{"formula": "polar o-HfO2 with 6.25% of the cations replaced by Nd and 1.56% of the O sites left vacant as compensation", "case": "zero external stress, single Hf30Nd2O63 SQS cell, concerted ferroelectric switching via tetragonal geometry", "xc": "PBEsol", "remark": "not checked against measurements; the tetragonal structure is distorted", "energy barrier to polarisation reversal, ΔE_b [meV per formula unit]": 51.1, "relative energy of the reversed state (initial state = 0, dopants not redistributed) [meV per formula unit]": 31.2, "spontaneous polarization P_s (half the switched charge along c) [μC cm⁻²]": 48.8}